Task: estimate the r²SCAN+rVV10 result for the reaction Si-O + H2O → Si-OH + H-O of one molecule with one Si-O bond in vitreous Na₂Si₂O₅ (at one 1.56 Å bond picked as typical, with the attacked Si bonded to 4 O, and the leaving O to 1 Si and 3 Na at angles of 112°, 113° and 144° to the bond, with the molecule beside it, before it reacts) (remark: a learned potential made the glass; other bonds change too).
Answer: net Bader charge of the silicon atom under attack 3.21 e, net Bader charge on the departing O -1.60 e, partial charge (Bader) on the molecule's O -1.37 e and QTAIM charge of the transferred H atom 0.64 e

Q: What does r²SCAN+rVV10 give for the reaction Si-Si + HF → Si-F + H-Si of one molecule with one Si-Si bond in hydrogenated a-Si containing 10 atomic percent hydrogen (represented by H₁₂Si₁₀₈) (at one 2.49 Å bond picked for a low transition state, with the attacked Si bonded to 4 Si, and the leaving Si to 4 Si at angles of 82°, 111° and 132° to the bond, at the transition state) (remark: a learned potential made the glass; other bonds change too; the highest of 2 saddles)?
A: The net Bader charge of the silicon atom under attack is 0.05 e, the net Bader charge on the departing Si is -0.02 e, the partial charge (Bader) on the molecule's F is -0.78 e and the QTAIM charge of the transferred H atom is -0.13 e.